r²SCAN gives LaSeF (lanthanum fluoride selenide) (R3̄m, #166) a volume of 25.3 Å³/atom. GGA-PBEsol gives CsSnF₂Br (Cm, #8) (-0.75% uniaxial deformation along [010]) a volume of 29.6 Å³/atom.